Within HSE06 + SOC, electrons as charge carriers in monoclinic SnBa2Se2S2 in P2_1/m, #11 is found to have a Seebeck coefficient at 900 K and a carrier concentration of 1e+18 cm⁻³ of -605 μV/K, a Seebeck coefficient at 900 K and a carrier concentration of 1e+19 cm⁻³ of -409 μV/K, a Seebeck coefficient at 900 K and a carrier concentration of 1e+20 cm⁻³ of -232 μV/K and a Seebeck coefficient at 900 K and a carrier concentration of 1e+21 cm⁻³ of -103 μV/K.

orthorhombic KCuCO3F in Pmc2_1, #26 was studied in r2SCAN (remark: without LO-TO splitting), where its maximum zone-center phonon frequency (no LO-TO splitting) equals 1567 1/cm.

orthorhombic BiSr4SbO in Cmcm, #63 was studied in r2SCAN+rVV10 and r2SCAN, where its vibrational frequency with the highest IR intensity equals 298 1/cm, its IR intensity of the most intense mode equals 741 km/mol, its total intensity of the IR-active modes equals 2930 km/mol and its ωLO,max equals 337 1/cm.

thiospinel MnCo2S4 was studied in r2SCAN and HSE06, where its vibrational frequency with the highest IR intensity equals 378 1/cm, its IR intensity of the most intense mode equals 177 km/mol, its total intensity of the IR-active modes equals 318 km/mol and its ωLO,max equals 382 1/cm.

Within r2SCAN, rutile titania is found to have a percent change in lattice parameter a per 1% change in volume of 0.41 and a % change in c per 1% change in cell volume of 0.18.

Within r2SCAN + SOC, electrons as charge carriers in orthorhombic zinc tantalate (ZnTa2O6) in Pbcn, #60 is found to have a Seebeck coefficient at 300 K and a carrier concentration of 1e+18 cm⁻³ of -616 μV/K, a Seebeck coefficient at 300 K and a carrier concentration of 1e+19 cm⁻³ of -418 μV/K, a Seebeck coefficient at 300 K and a carrier concentration of 1e+20 cm⁻³ of -224 μV/K and a Seebeck coefficient at 300 K and a carrier concentration of 1e+21 cm⁻³ of -65 μV/K.

orthorhombic BiGd3O7 in Cmcm, #63 (300 K) was studied in r2SCAN, where its κL ∥ a (within one 100 nm grain) equals 1.6 W/(m K), its κL along b in a single 100 nm grain equals 1.6 W/(m K) and its lattice thermal conductivity along the c axis within a single 100 nm grain equals 2.1 W/(m K).

orthorhombic Rb3IO5 in Cmcm, #63 was studied in r2SCAN (remark: has imaginary modes; without LO-TO splitting), where its maximum zone-center phonon frequency (no LO-TO splitting) equals 765 1/cm.

Within r2SCAN, monoclinic SnKPS4 in P2_1/c, #14 is found to have an E_form of -0.7 eV atom⁻¹.

Within HSE06 + SOC, electrons as charge carriers in monoclinic Si2SeS3 in Cm, #8 is found to have a Seebeck coefficient at 600 K and a carrier concentration of 1e+18 cm⁻³ of -618 μV/K, a Seebeck coefficient at 600 K and a carrier concentration of 1e+19 cm⁻³ of -420 μV/K, a Seebeck coefficient at 600 K and a carrier concentration of 1e+20 cm⁻³ of -226 μV/K and a Seebeck coefficient at 600 K and a carrier concentration of 1e+21 cm⁻³ of -74 μV/K.

orthorhombic PtCuLa4Ba2O10 in Cmmm, #65 (300 K) was studied in r2SCAN, where its 100 × F_cubic/F_harmonic at classical thermal displacements equals 15, its four-phonon percentage of the total scattering rate of heat-carrying phonons equals 11 and its wave-like tunneling share of κL in percent equals 20.

Mobile holes (h⁺) in sulvanite-type copper tantalum selenide was studied in HSE06 + SOC, where its largest ratio of power factor to scattering time at 300 K equals 12 ×10¹⁰ W/(m K² s), its largest ratio of power factor to scattering time at 600 K equals 34 ×10¹⁰ W/(m K² s) and its largest ratio of power factor to scattering time at 900 K equals 52 ×10¹⁰ W/(m K² s).

Cu2MgO4 in I41/a was studied in HSE06, where its optical dielectric constant equals 7.12, its refractive index equals 2.67, its refractive index anisotropy (Δn) equals 0.592, its electronic zero-frequency reflectivity R(0) equals 0.207 and its αe equals 10.8 Å³ per formula unit.

monoclinic NiTeO4 in P2_1/c, #14 was studied in r2SCAN+U, where its vibrational free energy F_vib at T = 50 K equals 73 meV atom⁻¹, its vibrational free energy F_vib at T = 100 K equals 72 meV atom⁻¹, its vibrational free energy F_vib at T = 200 K equals 65 meV atom⁻¹, its vibrational free energy F_vib at T = 298 K equals 51 meV atom⁻¹, its vibrational free energy F_vib at T = 600 K equals -26 meV atom⁻¹ and its vibrational free energy F_vib at T = 1000 K equals -183 meV atom⁻¹.

Within r2SCAN, Ca6Co(CN2)2N3 in P21212 is found to have a specific heat capacity at constant volume cV (T = 298 K) of 0.721 J g⁻¹ K⁻¹.

Electrons as charge carriers in monoclinic Li4SeO5 in C2/c, #15 was studied in r2SCAN + SOC, where its largest ratio of power factor to scattering time at 300 K equals 3.5 ×10¹⁰ W/(m K² s), its largest ratio of power factor to scattering time at 600 K equals 9.5 ×10¹⁰ W/(m K² s) and its largest ratio of power factor to scattering time at 900 K equals 16 ×10¹⁰ W/(m K² s).

rhombohedral CsZr2As3O12 in R-3c, #167 was studied in r2SCAN, where its vibrational frequency with the highest IR intensity equals 807 1/cm, its IR intensity of the most intense mode equals 6461 km/mol, its total intensity of the IR-active modes equals 18315 km/mol and its ωLO,max equals 995 1/cm.

Cu2MgSiTe4 in I-42m was studied in HSE06, where its optical dielectric constant equals 8.13, its refractive index equals 2.85, its refractive index anisotropy (Δn) equals 0.131, its electronic zero-frequency reflectivity R(0) equals 0.231 and its αe equals 36.8 Å³ per formula unit.

Electrons as charge carriers in monoclinic HgAg2SiTe3Se in Cm, #8 was studied in r2SCAN + SOC (remark: The undoped crystal's own electrons and holes change the coefficient by 10 μV/K or more up to 10¹⁸ per cm³ at 600 K and up to 10¹⁹ at 900 K, and the second set's often at heavier doping and lower temperature too. Those values hang on the gap, and on giving electrons and holes the same relaxation time. r2SCAN usually makes a gap too narrow. HSE06 gives these bands a gap of 0.83 eV), where its largest ratio of power factor to scattering time at 300 K equals 7.4 ×10¹⁰ W/(m K² s), its largest ratio of power factor to scattering time at 600 K equals 24 ×10¹⁰ W/(m K² s) and its largest ratio of power factor to scattering time at 900 K equals 41 ×10¹⁰ W/(m K² s).

tetragonal Sn2ZnGd in P4/nmm, #129 was studied in r2SCAN, where its mean on-site force constant Φii of Gd equals 101 N/m, its mean on-site force constant Φii of Zn equals 59 N/m and its mean on-site force constant Φii of Sn equals 84 N/m.

Electrons as charge carriers in stannite-type SnHgCu2Se4 was studied in r2SCAN + SOC (remark: The undoped crystal's own electrons and holes change the coefficient by 10 μV/K or more up to 10¹⁸ per cm³ at 300 K, up to 10¹⁹ at 600 K and up to 10²⁰ at 900 K, and the second set's often at heavier doping and lower temperature too. Those values hang on the gap, and on giving electrons and holes the same relaxation time. r2SCAN can close a real gap), where its maximum power factor divided by relaxation time at 600 K with a Seebeck coefficient magnitude of at least 100 μV/K equals 12 ×10¹⁰ W/(m K² s).

The Ga 2p3/2 XPS peak of chalcopyrite AGSe was studied in HSE06, where its EB referred to the valence-band maximum (VBM) equals 1113.97 eV.

Sr3CaTe4 in Cmmm (at 600 K) was studied in r2SCAN+rVV10, where its frequency at 50% cumulative lattice thermal conductivity equals 49 1/cm and its frequency at 90% cumulative lattice thermal conductivity equals 89 1/cm.

Within r2SCAN+rVV10, BaGaSb in P3m1 (at 300 K) is found to have a κL of 6.0 W/(m K), a lattice thermal conductivity without isotope scattering of 6.0 W/(m K), a lattice thermal conductivity of a polycrystal with 100 nm grains of 4.5 W/(m K), a lattice contribution to the thermal diffusivity of 4.7 mm²/s, a constant-volume heat capacity of 1.27 MJ/(m³ K) and an anharmonic linewidth/frequency (heat-capacity-weighted, %) of 1.3.